{"formula": "α-AlF3(01-12) at the pentacoordinated surface site", "case": "reaction Al* + 3 F* + pyridine(g) → Al vacancy + AlF3(py)(g) (py = pyridine) at a top Al atom (originally bonded to 5 F), simulation cell with a 1.92 nm² cross-section parallel to the surface", "xc": "HSE06-D3(BJ)//r²SCAN+rVV10", "remark": "not checked against measurements", "energy change of the overall reaction per etched atom [eV]": 3.29}